First-principles data

- BiNbLi2O6 [R3]: DFT-HSE06 calculated E_g 0.40 eV
- Mg3ZnO4 [C2/m]: HSE06@PBE calculated E_g 4.87 eV
- BP [P-6m2]: rev-vdW-DF2 calculated E_g 0.64 eV; vs experimental value: BP (zinc blende, F-43m): band gap 2.0 eV
- Ta2MnFe [P4/mmm]: DFT-PBEsol calculated E_g 0.00 eV
- Ag2FBr [Amm2], at 8 GPa: AM05 calculated E_g 0.00 eV
- cubic BaSnO3 [Pm-3m], -0.5% uniaxial strain along [001]: PBE+SOC calculated E_g 0.35 eV; vs experimental value: unstrained BaSnO3 (perovskite, Pm-3m): band gap 3.1 eV
- ReMoSe4 [P-6m2], at 3 GPa: SCAN calculated E_g 0.00 eV
- rock-salt lead sulphide, -0.5% biaxial strain in the (001) plane: HSE06@PBE calculated E_g 0.82 eV; vs experimental value: unstrained PbS (Fm-3m): band gap 0.4 eV (298 K)
- Cd3Pt3Ge2 [Pmm2]: SCAN calculated E_g 0.00 eV
- cubic lead zirconium oxide [Pm-3m]: PW91 calculated E_g 2.43 eV
- yttrium metaborate [Ibam], +1.2% biaxial strain in the (100) plane: HSE06@PBE calculated E_g 6.99 eV
- SnSiS2Te2 [Pm]: DFT (LDA) calculated E_g 0.00 eV
- AlGaIn3As5 [R3m]: PBE0 calculated E_g 1.22 eV
- SnC7 [P-43m], on the lattice of GeC7: GW (G0W0 from PBEsol) calculated E_g 2.22 eV
- In3Ag7 [P3m1], +1.6% uniaxial strain along [0001]: LAK calculated E_g 0.00 eV
- Cu3Au-type Cu3Pt, at 5 GPa: revTPSS calculated E_g 0.00 eV; vs experimental value: Cu3Pt (ordered L1_2, Pm-3m) at ambient pressure: band gap 0 eV (metallic, no gap)